NaCoNi2O6 (C2/m)
functional: SevenNet-l3i5 (machine-learned potential)
remark: without LO-TO splitting
highest zone-center phonon frequency: 531 cm⁻¹

CuNiYLa (F4̄3m), (110) facet, 9.8 Å thin film
functional: DFT (LDA)
remark: doubtful: it includes the strain energy of another functional's geometry
surface energy: 0.94 J/m²

HgAt2 (P42/nmc)
functional: r²SCAN+D4
theoretical widest gap near the Fermi level: 0.697 eV
theoretical gap between filled and empty levels: 0.697 eV

Pb₂CaBr₆, Te atom occupying a Br lattice site (next to 3 Pb) in a sheet, sublattice concentration 1/18
functional: r²SCAN+rVV10
net spin moment of the cell: 1 μB
largest spin moment on one atom: 0.515 μB